Computed values

According to GGA-PBEsol, Ga<sub>2</sub>In<sub>2</sub>Co<sub>2</sub>Fe (Fmmm) (remark: doubtful) has a net magnetic moment μ of 0.04 μB/atom.
According to r²SCAN+D3(BJ), RbAgSi2 (P4/mmm) (remark: without LO-TO splitting) has a highest-frequency Γ mode without LO–TO splitting of 700 cm^-1.